| Crystal | Space group | Theory | Lowest zone-center optical phonon frequency (negative if imaginary) [cm^-1] |
|---|---|---|---|
| La4In3 | R-3 | SevenNet-l3i5 (machine-learned potential) | 14.21 |
| CoCu5Ni2 | R3m, No. 160 | PBEsol | 49.55 |
| CaHgO2 | P6_3/mmc, No. 194 | PBEsol | 24.97 |
| Ca4Se5Y | I4/m, No. 87 | SevenNet-0 (machine-learned potential) | 68.55 |
| Ni2Y3Zn | P4/mmm, No. 123 | PBEsol | 61.64 |
| Ni2GeSi | P21/m | PBEsol | 127.1 |
| Pt2CuGa | I4/mmm | PET-MAD-S 1.6 (machine-learned potential) | 78.47 |
| Ta3Ag2 | I4/mmm | PET-MAD-S 1.6 (machine-learned potential) | 92.56 |
| Cd4HgS5 | Imm2, No. 44 | PET-MAD-S 1.6 (machine-learned potential) | 22.36 |
| C4Sc2Ta3 | C2/m, No. 12 | PBEsol | 138.8 |
| AlCrF6 | R-3, No. 148 | PBEsol | 122.3 |
| LaMg5Y2 | I4/mmm, No. 139 | PBEsol | 89.78 |